We ran r2SCAN+rVV10 on the etch step (*Ge)2GeI2 + I(g) → (*Ge)GeI3 + *Ge• (I• breaking the Ge-Ge back bond; once the site has reacted with 1 HI) on Ge(111) terminated with one H per outermost Ge atom (1.25 nm² cell) (remark: its electronic state is in doubt) and found that its Ge-I separation at the saddle point (bond formed in the reaction) is 3.38 Å, its Ge-Ge interatomic distance at the saddle point, a bond the reaction breaks is 2.59 Å and its lower limit of the imaginary vibrational frequency at the transition state is 80 cm-1.